Computed values

1. monoclinic hafnium oxide, Ti_Hf–Mg_Hf, net charge -2 e: DFT-r2SCAN (remark: such values missed their lab check) initial-state O 1s binding-energy shift from the perfect crystal (one atom 0.6 Å from the defect's centre) -0.19 eV, initial-state O 1s binding-energy shift from the perfect crystal (one atom 2.3 Å from the defect's centre) -0.17 eV, initial-state O 1s binding-energy shift from the perfect crystal (one atom 2.4 Å from the defect's centre, the lower in value of 2 sorts there) -0.81 eV, initial-state O 1s binding-energy shift from the perfect crystal (one atom 2.4 Å from the defect's centre, the higher in value of 2 sorts there) -0.15 eV, initial-state O 1s binding-energy shift from the perfect crystal (one atom 2.9 Å from the defect's centre, the 3rd highest in value of 3 sorts there) -0.95 eV, initial-state O 1s binding-energy shift from the perfect crystal (one atom 2.9 Å from the defect's centre, the 2nd highest in value of 3 sorts there) -0.83 eV